Computed values

## 4H-SiC in P63mc, O on C's site next to P on Si's site, 4H polytype, charge +2, Cs symmetry, local vibrational mode: the only one, mostly of atoms other than the defect's P and O, in a phonon gap
HSE06 at r²SCAN's lattice results
remark: its lab check passed, but had no case like this
harmonic frequency: 725 cm-1

## α-cristobalite SiO2(101) with 4.9 single silanols per nm², reaction O-Mn(iPr-amd)* + H2 → O-MnH* + HiPr-amd (co-reactant's ligand exchange; following O-H* + Mn(iPr-amd)2 → O-Mn(iPr-amd)* + HiPr-amd; the grafted Mn is bonded to one O and one OH of the surface; iPr-amd = N,N'-diisopropylacetamidinato), 1.63 nm² cell
transition-state theory on HSE06-D3(BJ)//r²SCAN+rVV10 results
remark: r2SCAN+rVV10 missed its lab check on barriers; a lower path may exist; the products lie above the transition state
log10 of the reaction rate per free site in s⁻¹ from the gas at 1 Torr and 100 °C: -9.3
log10 of the reaction rate per free site in s⁻¹ from the gas at 1 Torr and 200 °C: -6.5
log10 of the reaction rate per free site in s⁻¹ from the gas at 1 Torr and 300 °C: -4.8
log10 of the reaction rate per free site in s⁻¹ from the gas at 1 Torr and 400 °C: -3.5